Computed values

Task: estimate the r2SCAN+D3(BJ)-ATM result for the (010) surface of In2Ga3P2Sb3 (space group Cm) (6.4 Å film).
Answer: E_surf 0.7 J m⁻²

Q: What does hybrid DFT (HSE06) give for a (010) slab of Au2 Ga1 Te3 (space group #9) (6.6 Å film) (remark: doubtful: it includes the strain energy of another functional's geometry)?
A: The E_surf is 0.3 J m⁻².

Q: What does DFT (r2SCAN) give for a (10-10) slab of Ni3 Sc2 Zn1 (space group #194) (8.6 Å film)?
A: The E_surf is 1.9 J m⁻².

Task: estimate the r2SCAN+SOC result for the (100) surface of Hf2Au3 (space group P4/nmm) (7.0 Å film) (remark: doubtful: it includes the strain energy of another functional's geometry).
Answer: E_surf 2.1 J m⁻²

Q: What does DFT (r2SCAN) give for a (100) slab of In1 Sb1 Se3 (space group #62) (5.0 Å film) (remark: doubtful: it includes the strain energy of another functional's geometry)?
A: The E_surf is 0.2 J m⁻².

Task: estimate the hybrid DFT (HSE06) result for the (10-10) surface of W2Fe3Si (space group P63/mmc) (4.1 Å film) (remark: doubtful: it includes the strain energy of another functional's geometry).
Answer: E_surf 3.3 J m⁻²

Task: estimate the DFT (PBEsol) result for a (100) slab of C1 Ge3 Sn2 (space group #44) (3.9 Å film).
Answer: E_surf 0.6 J m⁻²

Q: What does rMS-RPBEl give for a (110) slab of Pt2 Sr1 Zr1 (space group #123) (12.0 Å film) (remark: doubtful: it includes the strain energy of another functional's geometry)?
A: The E_surf is 0.8 J m⁻².

Task: estimate the hybrid DFT (HSE06) result for a (100) slab of Al1 Ca1 Pt1 (space group #62) (3.5 Å film) (remark: doubtful: it includes the strain energy of another functional's geometry).
Answer: E_surf 1.2 J m⁻²

Q: What does DFT (r2SCAN) give for a (11-20) slab of Al1 Co1 Ir2 (space group #156) (4.1 Å film) (remark: doubtful)?
A: The E_surf is 2.5 J m⁻².

Q: What does DFT (PBEsol) give for a (010) slab of Ca3 In3 Mg2 (space group #71) (7.4 Å film)?
A: The E_surf is 0.7 J m⁻².

Q: What does DFT (r2SCAN) give for a (110) slab of Au1 Nb1 (space group #123) (10.0 Å film)?
A: The E_surf is 1.8 J m⁻².

Task: estimate the r2SCAN+D3(BJ)-ATM result for the (010) surface of ZrAuGa (space group Pnma) (8.0 Å film).
Answer: E_surf 2.1 J m⁻²

Task: estimate the HISS result for a (001) slab of lanthanum yttrium sulfide (space group #11) (15.6 Å film) (remark: doubtful: it includes the strain energy of another functional's geometry).
Answer: E_surf 0.7 J m⁻²

Q: What does DFT (PBEsol) give for the (101) surface of Cr3B2 (space group P4/mbm) (8.9 Å film) (remark: doubtful: the cells may be in different spin or electronic states, so their differences needn't come from the stated change)?
A: The E_surf is 4.1 J m⁻².

Task: estimate the PET-OMat-S (machine-learned potential) result for a (100) slab of Mg3 Ru1 (space group #139) (6.1 Å film) (remark: doubtful: the cell's symmetry or starting geometry may have kept it from a lower structure).
Answer: E_surf 0.9 J m⁻²